DFT results

| Formula | Symmetry | Case | Method | Remark | ΔE (vs. I4mm phase) [meV atom⁻¹] |
|---|---|---|---|---|---|
| rhombohedral Pb2ZrTiO6 | R3m | - | PW91 | doubtful: it includes the strain energy of another functional's geometry | 1.38 |
| SnP | P63/mmc | started as wurtzite | PET-OMat-S (machine-learned potential) | - | 59.53 |